formula; symmetry; method; elastic shear modulus [GPa]; elastic modulus (E) [GPa]; expt.
TaTi3C; C2/m, No. 12; r2SCAN; 61; 162; -
SnZn3Rh4; P4/mmm, No. 123; r2SCAN; 87; 227; -
CuMg2GaSe4; I-4; r2SCAN; 23; 60; -
Ti3SiC2; P63/mmc, No. 194; r2SCAN; 149; 356; shear modulus 139 GPa, Young's modulus 320 GPa
In2CdGeN4; Pmn21, No. 31; r2SCAN+rVV10; 63; 167; -
GaInBa2O5; Imma, No. 74; r2SCAN; 54; 139; -
K3CuC4N4; R3c, No. 161; r2SCAN+rVV10; 8; 21; -
Sm4O4Se3; Amm2, No. 38; r2SCAN+rVV10; 34; 90; -